HSE run on TlLuTe2 (R-3m) finished: calculated bandgap = 0.96 eV
HSE run on KNa2AlP2 (Ibam) finished: calculated bandgap = 1.81 eV
r²SCAN run on Pd2RhFe (P4mm) finished: calculated bandgap = 0.00 eV
HSE run on ZrSc2Na2S6 (C2/m) finished: calculated bandgap = 2.40 eV